compound; symmetry; case; method; remark; result
glassy zirconium-palladium-nitrogen (66 at.% Zr, 21 at.% Pd and 13 at.% N); -; -; r²SCAN; "a learned potential made the glass; the density missed its lab check"; "mean coordination by solid-angle shells 11.533; mean bond length by solid-angle shells 2.996 Å"
SrNH; Pnma, #62; S substituting for N, growth conditions most conducive to defect formation; r²SCAN with HSE06 band edges; further charges may be stable; formation energy with Fermi level at valence band top (charge +1) -0.72 eV